When NiAu3 in P4/mmm is calculated with DFT (r2SCAN), the mean Bader charge (Ni) is 0.39 e and the mean Bader charge (Au) is -0.13 e.
We ran DFT (r2SCAN) on monoclinic Ta4BS5 in C2/m and found that its mean Bader charge (Ta) is 1.77 e, its mean Bader charge (B) is -1.90 e and its mean Bader charge (S) is -1.03 e.
We ran DFT (r2SCAN) on monoclinic CuGaTeS in Cc and found that its mean Bader charge (Cu) is 0.39 e, its mean Bader charge (Ga) is 0.98 e, its mean Bader charge (Te) is -0.47 e and its mean Bader charge (S) is -0.90 e.
When monoclinic RbSrVSe4 in P2_1/m is calculated with r2SCAN+rVV10, the mean Bader charge (Rb) is 0.83 e, the mean Bader charge (Sr) is 1.53 e, the mean Bader charge (V) is 1.42 e and the mean Bader charge (Se) is -0.94 e.